ZrCaSc$_2$O$_6$ (space group R3) was studied in SevenNet-l3i5 (machine-learned potential), where its formation energy equals -3.4 eV per atom.
Within PET-MAD-S 1.6 (machine-learned potential), ScInAu$_2$F$_6$ (space group Fm$\bar{3}$m) is found to have a formation energy of -2.2 eV per atom.
Within revPBE, Nb$_3$HfN$_4$ (space group R$\bar{3}$m) (remark: doubtful: it includes the strain energy of another functional's geometry) is found to have a formation energy of -1.0 eV per atom.
Within r²SCAN, PdSb (space group F$\bar{4}$3m) is found to have a formation energy of 0.0 eV per atom.